Formula; System; Method; Remark; Result
pristine Cu(100); ordered monolayer of the phosphonic acid C2H7O3P (R-PO(OH)2 → RPO3H* + ½ H2, R = ethyl), 3.94 molecules/nm², 1 per cell; r2SCAN+rVV10 on rev-vdW-DF2 geometries; "this kind of calculation missed its lab check; such changes were mostly too negative"; change in work function on coating -1.34 eV
hydroxylated α-Al2O3(0001), with 15.3 bridging OH per nm²; ordered monolayer of the aminosilane C10H17NSi (O-H* + R-SiMe2(NMe2) → O-SiMe2R* + HNMe2, R = phenyl), 2.56 molecules per nm², 2 per cell; optB88-vdW on rev-vdW-DF2 geometries; "this kind of calculation missed its lab check; such changes were mostly too negative"; change in work function on coating (the step in the vacuum level, with no band bending) 0.22 eV